Calculated properties

Task: estimate the SCAN+rVV10 result for P (#221) (pressurized to 5 GPa).
Answer: density of electronic states g(E) within roughly 0.2 eV on either side of the Fermi level 0.279 states/eV per atom and avg. Fermi velocity v<sub>F</sub> 16.80 10⁵ m/s

Task: estimate the r2SCAN result for Sr<sub>2</sub>Ag<sub>2</sub>SeTeF<sub>2</sub> (#99).
Answer: V/N 21.4 Å³ per atom

Q: What does vdW-DF-cx give for Mn2NiIn3 (P4/mmm)?
A: The net magnetic moment μ is 0.99 μB per atom.

Task: estimate the optPBE-vdW result for TiAg<sub>6</sub>Al<sub>5</sub> (#65) (keeping the TiRu<sub>6</sub>Al<sub>5</sub> lattice).
Answer: density of electronic states g(E) within roughly 0.4 eV on either side of the Fermi level 0.465 states/eV per atom

Task: estimate the SevenNet-l3i5 (machine-learned potential) result for Ti2Co3NiSi4 (C222).
Answer: heat of formation -0.68 eV atom⁻¹

Task: estimate the BLYP result for MgZn<sub>4</sub>Se<sub>4</sub>Te (#44) (remark: doubtful).
Answer: direction-averaged hole mass m<sub>h</sub> (harmonic mean) 0.316 m0

Q: What does r2SCAN give for KTlHg<sub>2</sub>Sb<sub>2</sub> (#164)?
A: The arithmetic mean of the Voigt and Reuss shear moduli is 13.60 GPa, the E<sub>VRH</sub> is 34.43 GPa, the single-crystal elastic constant C11 is 68.30 GPa, the single-crystal elastic constant C12 is 34.95 GPa, the single-crystal elastic constant C13 is 11.49 GPa and the single-crystal elastic constant C33 is 20.22 GPa.

Q: What does N12 give for Rb3CoH6 (Fm-3m)?
A: The lowest zone-centre optic mode frequency (negative when imaginary) is 73.13 cm⁻¹.

Task: estimate the r2SCAN result for Mg<sub>3</sub>La<sub>3</sub>NiPd<sub>2</sub> (#189) ((10-10) plane strained biaxially by -1%).
Answer: c-axis lattice parameter 4.091 Å, density ρ 6.016 g/cc, average nearest-neighbor distance ⟨d<sub>NN</sub>⟩ 2.896 Å, minimum first-shell distance around La 3.070 Å, longest La bond length in the first coordination shell 3.450 Å and strain perpendicular to the (10-10) plane 1.269 %

Task: estimate the r2SCAN result for Ti<sub>2</sub>Mo<sub>5</sub> (#139).
Answer: V/N 15.6 Å³ per atom

Task: estimate the PBEsol result for IrRu (#141).
Answer: V/N 13.7 Å³ per atom

Task: estimate the LDA result for Ti<sub>2</sub>CoAl<sub>4</sub> (#8).
Answer: density of electronic states g(E) within roughly 0.2 eV on either side of the Fermi level 0.742 states/eV per atom

Q: What does PBEsol give for LaHgGa (#194)?
A: The V/N is 24.4 Å³ per atom.

Task: estimate the vdW-DF3-opt1 result for In2B2NAs3 (Amm2) (remark: doubtful).
Answer: density of electronic states g(E) within roughly 0.2 eV on either side of the Fermi level 0.400 states/eV per atom

Task: estimate the rev-vdW-DF2 result for Re<sub>3</sub>S<sub>3</sub>Se<sub>2</sub>Te (#156).
Answer: heat of formation -0.18 eV atom⁻¹

Task: estimate the r2SCAN result for TaIr<sub>2</sub>Co (#38) (keeping the MoIr<sub>2</sub>Co lattice).
Answer: Debye temperature from elastic constants 431.9 K